Formula, Symmetry, System, Functional, Remark, Result
rhombohedral SnGe4, "R3m, rhombohedral", "uniaxial strain ∥ [0001]: +1.6%, transverse dimensions constant", revTPSS, -, density of states N(E) averaged over approximately E_F ± 0.2 eV 0.055 states/eV per atom
cubic ZrIrZnIn, "F-43m, cubic", -, HSE06, -, cell volume per atom 17.3 Å3/atom
cubic MgPtPdSn, "F-43m, cubic", -, SevenNet-l3i5 (machine-learned potential), without LO-TO splitting, highest optical phonon frequency at Γ 217 cm-1
tetragonal BaPtZn2Si, "I4mm, tetragonal", -, HSE06, -, softest optical mode frequency at q = 0 (negative if unstable) 84.24 cm-1